DFT results

formula; symmetry; case; method; remark; result
monoclinic Ni2ZrGe; P21/c; -; r2SCAN meta-GGA; -; formation energy from the elements -0.60 eV per atom
hexagonal perovskite NaBa3Ru2O9; -; -; r2SCAN meta-GGA; -; total magnetic moment per atom 0.00 μB per atom
monoclinic Ca3Al2N4; C2/c; -; r2SCAN meta-GGA; -; lattice thermal conductivity along the most conductive direction at 300 K (r2SCAN) 6.64 W/(m K)
monoclinic Sb2AsS2; C2/m; gap: HSE06, wavelength: 589, thickness: 500; r2SCAN+rVV10 with independent particles and HSE06's gap, at long wavelengths; -; "long-wavelength refractive index (IPA) 3.79; independent-particle birefringence Δn in the long-wavelength limit 0.306"
Sr4GeN4; P21/c; -; r2SCAN meta-GGA; -; formation energy from the elements -0.79 eV per atom
CaNiSi2O6 clinopyroxene; -; -; HSE06 hybrid DFT; without scattering by spins; "HSE06 lattice thermal conductivity in the a direction at 300 K from the phonon BTE 5.88 W/(m K); κL along b at 300 K (BTE, HSE06) 5.36 W/(m K); phonon thermal conductivity along c at 300 K from Boltzmann transport calculations with the HSE06 hybrid functional 9.60 W/(m K); mean lattice contribution to the thermal conductivity at 300 K with all elements monoisotopic (Boltzmann equation, HSE06) 7.06 W/(m K); largest principal value of the lattice thermal conductivity tensor at 300 K (HSE06, phonon BTE) 9.80 W/(m K)"
triclinic ZnIn3AsSe4; P1; -; r2SCAN+rVV10; -; "BTE-calculated LTC along the a axis at 300 K using r2SCAN 4.38 W/(m K); κph(300 K) parallel to b from the Peierls–Boltzmann equation at the r²SCAN level 5.00 W/(m K); lattice thermal conductivity along [001] at 300 K obtained by solving the BTE with r2SCAN force constants 5.08 W/(m K); phonon MFP at 50% of cumulative κL at 300 K from the Boltzmann transport equation with r2SCAN 103.0 nm; κL (avg., isotopically pure, 300 K, r2SCAN-BTE) 4.94 W/(m K); four-phonon contribution to the total scattering rate of heat-carrying phonons at 300 K (BTE, r2SCAN) 9.3 %"
cubic Co7Ir; Fm-3m; -; r2SCAN meta-GGA; -; atomic volume 11.5 Å³/atom